Simulation summary

| crystal | symmetry | system | functional | remark | result |
|---|---|---|---|---|---|
| monoclinic HfO2 | P21/c | C on O's site, threefold O site, charge +4, C relaxed off the site, like an interstitial beside a vacancy | HSE | - | distance from C to O (the 4th nearest O among the neighbors of C and of its starting site) 2.77 Å; stretching force constant between C and O (the 4th nearest O among the neighbors of C and of its starting site) 0.7 eV/Å²; distance from C to O (the 5th nearest O among the neighbors of C and of its starting site) 2.83 Å; stretching force constant between C and O (the 5th nearest O among the neighbors of C and of its starting site) 1.3 eV/Å² |
| a-SiBCN containing 8 at.% H (Si28B24N54C8H10 cell) | - | one CO2 molecule, single-cell bottleneck, center-to-nearest-atom distance 2.43 Å in the pristine glass, closest approach 1.92 Å between O and H | r2SCAN on r2SCAN+rVV10 geometries | not checked against measurements; the glass is a bond-switching model; for the intact gas, which may also react with the glass; the gas reacts beyond the saddle | barrier to permeation (highest point of the easiest path through the glass, relative to the free gas) 0.86 eV; barrier to diffusion (highest point of the easiest path through the glass, relative to the lowest site) 1.14 eV |
| dissociative electron attachment to gas-phase CO2 yielding O⁻ and CO | - | - | PBE0-D3(BJ)//ωB97X-D3(BJ) | not checked against measurements | thermochemical threshold energy at 0 K 4.35 eV |
| amorphous In-Zn-O with In:Zn = 5:1 | - | Zn atom (bonded to 4 O; 3.99 Å from the defect) at an O vacancy (charge +2; the missing O was bonded to 4 In; nearest metals In at 2.1 Å, In at 2.2 Å, In at 2.4 Å, In at 2.8 Å and In at 3.6 Å) | r²SCAN | not checked against measurements; a learned potential made the glass; without the cell's charged background, about 0.2 eV higher per unit of positive charge; with the core hole its sign may differ | initial-state Zn 1s binding-energy shift (relative to its element's mean in the defect-free film) 0.01 eV; initial-state Zn 1s binding-energy shift (relative to the same atom without the defect) 0.00 eV |
| CH3NCCH2* → CH2CNCH2* + H* step on the Si-terminated IrSi(011) slab (axes b < a < c) | - | - | harmonic transition-state theory on rev-vdW-DF2 | this method missed its lab check on barriers | log10 of the forward rate constant in s⁻¹ (200 °C) -0.6; log10 of the forward rate constant in s⁻¹ (300 °C) 1.7; log10 of the forward rate constant in s⁻¹ (400 °C) 3.3; log10 of the backward rate constant in s⁻¹ (300 °C, per site at unit coverages) 7.3; log10 of the reaction probability per collision from the gas (300 °C) 0.0 |
| reaction Ru(C6H6)(chd)(g) → Ru(s) + 5/3 C6H6(g) + C2H4(g) | - | chd: 1,3-cyclohexadiene | rev-vdW-DF2 | this method missed its lab check, putting depositions too far uphill | electronic reaction energy -0.81 eV; reaction free energy with each gas at 1 bar (200 °C) -2.16 eV; reaction free energy with each gas at 1 bar (300 °C) -2.42 eV; reaction free energy with each gas at 1 bar (400 °C) -2.68 eV |
| rutile SnO2 | P42/mnm, #136 | tin vacancy defect (VSn), charge -2, spin 1, about Ci symmetry, nucleus: Sn with 6 O at 2.06 to 2.08 Å, 3.57 Å from the atom with the most spin, mean of 2 alike | PBEsol on HSE06 geometries | this charge is never the stable one; the isotropic part lacks core polarization | isotropic ¹¹⁹Sn hyperfine coupling a 19.5 MHz; axial ¹¹⁹Sn hyperfine coupling b (A∥ = a + 2b) -0.42 MHz |
| the gas-phase dissociative electron attachment e⁻ + PbCl2 → PbCl⁻ + Cl | - | - | PBE0-D3(BJ)//ωB97X-D3(BJ) | not checked against measurements | thermochemical threshold energy at 0 K 2.15 eV |
| the second transition state in the aqueous cleavage of the Si-Si bond of Si(OSiH3)(SiH3)(OH)-SiH3 (a cluster model of silicon with oxygen) by OH⁻ | - | 3 further explicit waters, etchant at 1 mol/L, associative path; at this point: Si-Si breaks | ωB97M-V/SMD//B3LYP-D4 | - | Si-Si Wiberg bond order (bond to the leaving group) 0.32; intrinsic atomic orbital charge on the central Si 1.40 e; intrinsic atomic orbital charge on the leaving Si -0.18 e |
| gas-phase reaction CH3CH(CH3)CHC(CH3)CH3 → CH3C(CH3)CHC(CH3)CH3 + H | - | - | RPBE//PBE0-D3(BJ) | not checked against measurements | reaction enthalpy at 298 K 318.7 kJ/mol |
| native oxide of molybdenum, modeled as amorphous MoO3 with 4.1 OH per nm² | - | reaction [C2H3O2]* + Ru(tmm)(CO)3 → [C2H3O2]Ru(tmm)(CO)2* + CO (Ru(tmm)(CO)3 = tricarbonyl(trimethylenemethane)ruthenium) at a full inhibitor layer of acetic acid (bound by AcOH + OH* → C2H3O2* + H2O; 4.1 per nm²), less one molecule per cell,, 1.46 nm² supercell, gas pressure 10 Pa | transition-state theory on optB88-vdW//r2SCAN+rVV10 | not checked against measurements; a structure isn't fully relaxed; an unconfirmed saddle; one patch of a glass that a learned potential made; the reference layer relaxed to a lower form; with estimated vibrations | log10 of the net rate per site in s⁻¹, ignoring competing reactions (150 °C) -13.3; log10 of the net rate per site in s⁻¹, ignoring competing reactions (250 °C) -10.9; log10 of the net rate per site in s⁻¹, ignoring competing reactions (350 °C) -9.2 |
| amorphous Ga2O3 | - | O atom (neighbours Ga at 1.86 Å (which has 4 O), Ga at 1.87 Å (5 O), Ga at 1.93 Å (5 O)), defect-free, quenched sample 4, 1 eV broadening, energy scale calibrated to ZnO's measured peak | LAK with a full core hole on r2SCAN geometries | such values missed their lab check; a learned potential made the glass | onset of the O K-edge absorption (where the cross-section reaches 0.25 Mb) 532.75 eV; centroid of the O K-edge absorption (over 528 to 548 eV) 538.85 eV; peak energy of the O K-edge absorption (1st of 3 peaks) 534.3 eV; peak energy of the O K-edge absorption (2nd of 3 peaks) 537.1 eV; peak energy of the O K-edge absorption (3rd of 3 peaks) 541.1 eV |
| Ir lattice-matched in-plane to an Cu(111) substrate | - | - | rev-vdW-DF2 | the same calculation in r2SCAN+rVV10 missed its lab check on wetting | energy per atom to add monolayer 1 from the unstrained bulk metal (negative if it wets) 0.48 eV; change in surface energy from the first monolayer, against the bulk metal 1.35 J/m²; binding energy per atom of the first monolayer against free atoms (positive if bound) 7.23 eV; energy per atom to bury the first monolayer under the substrate's top layer 0.03 eV |
| an isolated pair of neutral Mo and Ba atoms | - | lowest electronic state found | scalar-relativistic r2SCAN | - | highest occupied orbital energy (0.8 Å apart) -4.42 eV; highest occupied orbital energy (0.9 Å apart) -4.06 eV; highest occupied orbital energy (1 Å apart) -4.25 eV; highest occupied orbital energy (1.1 Å apart) -5.02 eV; highest occupied orbital energy (1.2 Å apart) -4.56 eV; highest occupied orbital energy (1.3 Å apart) -4.37 eV |
| GaInZnO4 | R3m, #160 | substitutional tin on the indium site (SnIn), ordered model, q = +1 | HSE | - | distance from Sn to O (the 6 nearest O) 2.09 Å; stretching force constant between Sn and O (the 6 nearest O) 6.1 eV/Å² |
| wurtzite Al0.67Sc0.33N with Si on 6.25% of the cation sites and compensating vacancies on 2.08% of the cation sites | - | stress-free, one quasi-random Al28Sc16Si3N48 cell | GGA-PBEsol | - | longitudinal sound speed along c at open circuit 8.30 km/s |
| non-crystalline In–Ga–Zn oxide with [In]:[Ga]:[Zn] = 2:3:1 | - | Ga atom (bonded to 4 O at 1.80 to 1.95 Å), defect-free, melt-quenched sample 1 | r²SCAN | such values missed their lab check; a learned potential made the glass | quadrupole coupling C_Q of ⁷¹Ga 20.0 MHz; field-gradient asymmetry η 0.72 |
| hexafluorobutadiene adsorbed on amorphous Si3N4 with 4.3 NH2 and 4.3 NH per nm² | - | coverage 0.86 per nm², reacted: split into C4F5 (on N) and F (on Si), 1 C-F bond opened | HSE06-D3//r2SCAN+rVV10 | not checked against measurements; one small patch, and a learned potential made the glass; the surface is metastable, as it has a lower form; other products may be lower | reactive adsorption energy from the gas (negative if exothermic) -2.46 eV |
| Pca2_1 Hf0.5Zr0.5O2:W with 6.25% W and 3.12% charge-compensating vacancies, both on the cation sublattice | - | stress-free cell, one SQS of composition Zr15Hf14W2O64, uniform +P to -P reversal, polar ↔ spacer layers | r2SCAN+rVV10 | another path to the same state is lower | volume per cation site (at the transition state) 35.49 Å³; theoretical band gap (at the transition state) 3.07 eV |
| a-Al2O3 (7.2 OH/nm²) | - | reaction O-[C3H7Cl2Si]* + MoO2Cl2 → O-MoOCl2(O[C3H7Cl2Si])* at a full inhibitor layer of trichloro(propyl)silane (bound by Si(nPr)Cl3 + H* → SiC3H7Cl2* + HCl; 2.7 per nm²), 1.11 nm² supercell, gas pressure 10 Pa | transition-state theory on HSE06-D3(BJ)//r2SCAN+rVV10 | not checked against measurements; an unconfirmed saddle; one patch of a glass that a learned potential made; the slab has a lower form; with estimated vibrations | log10 of the rate constant of the reaction from the adsorbed state in s⁻¹ (400 °C) 3.1 |
| β-Ga2O3:In (C2/m) with [In] = 3.2×10²¹ cm⁻³ (8.33% of the Ga sites) | - | periodic neutral impurity centers, 6 O in the first coordination shell, pristine r2SCAN lattice vectors, non-SOC calculation | LAK on r2SCAN geometries | not checked against measurements | number of free carriers per dopant in the host's bands 0.00 |
| amorphous SiO2 with 4.1 F/nm² | - | ligand transfer F* + SiHCl(CH3)2 → Cl* + SiHF(CH3)2, which hands Cl to a top Si atom (originally bonded to 3 O and 1 F), 1.45 nm² surface cell | RPBE//r2SCAN+rVV10 | not checked against measurements; one patch of a glass that a learned potential made | adsorption energy before reaction (negative if bound) 0.49 eV; reaction energy (from the separated reactants to the separated products) 0.19 eV; reaction energy (from the separated reactants to the adsorbed products, before desorption) 1.08 eV; desorption energy of the gaseous product -0.89 eV |
| OOH(ads) → OH(ads) + O(ads) on the W(110) surface | - | - | rev-vdW-DF2 | not checked against measurements | reaction energy (each species adsorbed separately) -5.48 eV |
| gas-phase dissociation NEt3 → CH3CHN(CH2CH3)2 + H | - | parent molecule: triethylamine | ωB97M-V//ωB97X-D3(BJ) | not checked against measurements | bond dissociation energy at 0 K 3.78 eV |
| the third transition state in the aqueous cleavage of the Si-N bond of SiCl(OH)2-NHSiH3 (a cluster model of nitride with leftover Cl) by H3PO4 | - | 3 further explicit waters, etchant at 1 mol/L, associative path; at this point: Si-N breaks | ωB97M-V/SMD//B3LYP-D4 | - | Si-N Wiberg bond order (bond to the leaving group) 0.11; intrinsic atomic orbital charge on the central Si 1.77 e; intrinsic atomic orbital charge on the leaving N -1.00 e |
| *NH2 → *NH + *H on Al3Ti(110) (Al-terminated) | - | - | RPBE//rev-vdW-DF2 | - | activation barrier from the adsorbed reactant 1.09 eV |
| NH3-assisted hydrolysis of the Si–N bond in the silicon nitride cluster model Si(OH)3-N(SiH3)2 in aqueous solution | - | microsolvated by 3 extra waters, 1 mol/L etchant, associative route, not the most favorable path found | r2SCAN-D4/SMD//B3LYP-D4 | this method missed its lab check; ωB97M-V's Si-N barriers are far below those from measured etch rates | Gibbs energy barrier at 25 °C (largest rise from the reactants or any minimum reached first) 66.4 kJ/mol |
| amorphous In-Ga oxide (In:Ga = 3:1) | - | O atom (bonded to 4 In; 3.84 Å from the defect) at an O vacancy holding two H (charge +2; as one H on metal and a hydroxyl; the missing O was bonded to 3 In; nearest metals In at 1.8 Å, In at 2.2 Å, In at 2.3 Å, In at 3.7 Å and In at 3.7 Å) | LAK on r2SCAN geometries | such values missed their lab check; a learned potential made the glass | quadrupole coupling C_Q of ¹⁷O 3.62 MHz |
| O on As's site in free-standing monolayer arsenene (buckled honeycomb) | - | - | dielectric-dependent range-separated hybrid r2SCAN | - | most stable charge with Fermi level in mid gap 0.00 e; highest stable charge 1 e; lowest stable charge -1 e |
| non-crystalline In–Ga–Zn oxide with [In]:[Ga]:[Zn] = 2:2:1 | - | O atom (bonded to 1 In and 2 Ga at 1.81 to 2.13 Å), defect-free, melt-quenched sample 6 | LAK on r2SCAN geometries | such values missed their lab check; a learned potential made the glass | quadrupole coupling C_Q of ¹⁷O 4.99 MHz |
| the gas-phase abstraction Ru(cymene)(tmm) + H → Ru(cyclo[C(CH(CH3)2)CHCHC(CH2)CHCH])(tmm) + H2 | - | cymene: p-cymene, tmm: trimethylenemethane | transition-state theory with Eckart tunneling on ωB97M-V//ωB97X-D3(BJ) | not checked against measurements | log10 of the rate constant in cm³ molecule⁻¹ s⁻¹ (100 °C, high-pressure limit) -14.8; log10 of the rate constant in cm³ molecule⁻¹ s⁻¹ (200 °C, high-pressure limit) -14.1; log10 of the rate constant in cm³ molecule⁻¹ s⁻¹ (300 °C, high-pressure limit) -13.6; log10 of the rate constant in cm³ molecule⁻¹ s⁻¹ (400 °C, high-pressure limit) -13.2 |
| isolated neutral Rb–Rh atom pair | - | lowest state found, referenced to the free atoms | scalar-relativistic r2SCAN | not checked against measurements | interaction energy (2.2 Å apart) -0.564 eV |